Calculations on the reaction Al* + en(g) → Al(en)* (en = ethylenediamine) at a top Al atom (originally bonded to 6 F) on 6-coordinate surface site on α-AlF3(01-12) (1.92 nm² cell) with r²SCAN+rVV10 (remark: not checked against measurements) yield a reaction energy of the ligand's uptake of -4.00 eV.
Calculations on the reaction Pd(OH)* + Cl* + H2O(g) → Pd(OH)2* + HCl(g) at a top Pd atom (originally bonded to 4 Cl) on α-PdCl2 (110) surface (1.55 nm² cell) with HSE06-D3(BJ)//r²SCAN+rVV10 (remark: not checked against measurements) yield a reaction energy of the ligand's uptake of 0.93 eV.
With rev-vdW-DF2//r²SCAN+rVV10, we obtain for the reaction CrCl* + F* + HCl(g) → CrCl2* + HF(g) at a top Cr atom (originally bonded to 5 F) on 5-coordinated surface site of CrF3 (01-12) (1.27 nm² cell) (remark: not checked against measurements; a state may be metastable; its electronic state is in doubt) a reaction energy of the ligand's uptake of 0.13 eV.
Calculations on the reaction GaBr2* + F* + HBr(g) → GaBr3* + HF(g) at a top Ga atom (originally bonded to 5 F) on 5-coordinated surface site of GaF3 (01-12) (2.01 nm² cell) with HSE06-D3(BJ)//r²SCAN+rVV10 (remark: not checked against measurements; a state may be metastable) yield a reaction energy of the ligand's uptake of 0.47 eV.